Ca2ZnO2I2 (space group C2/m, No. 12) was studied in r2SCAN meta-GGA, where its ⟨d⟩ from the Zn site to its 2 NNs equals 1.834 Å.
Within r2SCAN meta-GGA, ZnAlInS2Te2 (space group C2, No. 5) is found to have a ⟨d⟩ from the Zn site to its 2 NNs of 2.376 Å.